First-principles data

We ran GGA-PBE on rhombohedral ordered MnCo<sub>2</sub>In<sub>0.5</sub>Al<sub>0.5</sub> (R-3m, no. 166) and found that its volume is 12.5 Å³/atom.

When TiNbMoSi6 (P2) (+1.2% biaxial strain in the (001) plane) is calculated with GGA-PBEsol, the density of states within about 0.2 eV of the Fermi level is 0.335 states/eV per atom, the energy relative to the unstrained cell is 5.332 meV/atom and the mean in-plane stress, positive in tension is 5.280 GPa.

We ran PET-OMat-S (machine-learned potential) on tetragonal La<sub>3</sub>FeAl<sub>2</sub>O<sub>9</sub> (P4/mmm, no. 123) (remark: without LO-TO splitting) and found that its top optical phonon is 713 cm-1.

We ran PET-MAD-S 1.6 (machine-learned potential) on monoclinic ordered ZnSe<sub>0.75</sub>Te<sub>0.25</sub> (Cm, no. 8) and found that its lowest optical phonon at the zone centre (negative if imaginary) is 51.42 cm⁻¹.

We ran MACE-MPA-0 (machine-learned potential) on orthorhombic Ga<sub>3</sub>NSb<sub>2</sub> (Imm2, no. 44) and found that its volume is 22.6 Å³/atom.

When trigonal Al<sub>6</sub>N<sub>5</sub>P (P3m1, no. 156) is calculated with GGA-PBEsol, the volume is 11.8 Å³/atom.

We ran GGA-PBE on rhombohedral MgInAlO<sub>4</sub> (R3m, no. 160) and found that its calculated smallest direct gap is 2.883 eV.

When Co2NiAg (I4/mmm) is calculated with PET-OMat-S (machine-learned potential), the volume is 12.6 Å³/atom.

When orthorhombic Sc<sub>2</sub>NbVGa<sub>4</sub>Sb<sub>4</sub> (C222, no. 21) is calculated with PET-OMat-S (machine-learned potential), the energy of formation is -0.23 eV/atom.

When InGa2N3 (P3m1) is calculated with GGA-PBEsol, the hole mass (harmonic mean over directions) is 0.210 m_e.

When Mg7HgSe6Te2 (Amm2) is calculated with GGA-PBEsol, the volume is 28.1 Å³/atom.

We ran SevenNet-0 (machine-learned potential) on tetragonal Mg<sub>2</sub>Ni<sub>2</sub>Sn (P4/mbm, no. 127) and found that its energy of formation is -0.20 eV/atom.

We ran vdW-DF on monoclinic ordered Hg<sub>0.25</sub>Zn<sub>0.75</sub>S<sub>0.5</sub>Se<sub>0.5</sub> (Cm, no. 8) and found that its hole mass (harmonic mean over directions) is 0.307 m_e.

When cubic pyrochlore calcium pyrotantalate (+1.5% (111) biaxial strain, out-of-plane dimension fixed) is calculated with CHGNet 0.3.0 (machine-learned potential), the energy relative to the unstrained cell is 6.118 meV/atom and the mean in-plane stress, positive in tension is 4.726 GPa.

When Ga2AlBAs4 (P3m1) is calculated with r²SCAN (remark: doubtful: it includes the strain energy of another functional's geometry), the energy of formation is -0.24 eV/atom.

When cubic Cu<sub>3</sub>Hg<sub>3</sub>P<sub>4</sub> (P-43m, no. 215) is calculated with PET-OMAD-S (machine-learned potential), the volume is 18.8 Å³/atom.